Crystal	Space group	Method	Result
GdCsS2	P6_3/mmc	r2SCAN+rVV10	quadrupole coupling size (Gd) 167 MHz; highest NQR line (Gd) 83.7 MHz; field gradient Vzz (S) -0.069 ×10²¹ V/m²; field gradient's asymmetry (S) 0.16; quadrupole coupling size (S) 0.115 MHz; highest NQR line (S) 0.058 MHz
Al4ZnNi	I4_1/amd	r2SCAN meta-GGA	states at the Fermi level 0.30 per eV per atom